Calculated properties

When a surface Ge atom (bonded to 3 Si, and to Hf of the adsorbate; 0.2 Å below the adsorbate-free surface's top heavy atom) beside reacted HfCp(NMe2)3 (split into C9H17HfN2 (on Ge) and C2H6N (on Si)) on clean Si0.5Ge0.5(100)-p(2×2) with buckled dimers (adsorption density 0.82 nm⁻²) is calculated with r²SCAN+rVV10 (remark: one random arrangement of the alloy; other products may be lower), the minimum bond distance r_min(Ge–Si) is 2.44 Å, the maximum bond distance r_max(Ge–Si) is 2.52 Å and the bond length between surface Ge and adsorbate Hf is 2.78 Å.